Computed values

Q: What does r2SCAN+rVV10 give for hydroxylated rutile-phase SnO2(110) with 4.7 and 4.7 nm⁻² of terminal and bridging OH respectively, after substituting Br for 4.7 nm⁻² of OH (1.29 nm² surface cell) (remark: from a provisional projection; sensitive to the slab's thickness)?
A: The ICOHP(Br-Sn), mean for added Br bonded to 1 Sn is -4.61 eV and the average Br–Sn ICOBI of added Br atoms coordinated to 1 Sn is 0.69.